DFT results

* C3H20Cl2N2O5Pt (P-1): r2SCAN+rVV10 mean Bader charge (N) -1.07 e, mean Bader charge (H) 0.34 e, mean Bader charge (Pt) 1.37 e, mean Bader charge (C) 0.29 e, mean Bader charge (O) -1.19 e, mean Bader charge (Cl) -0.47 e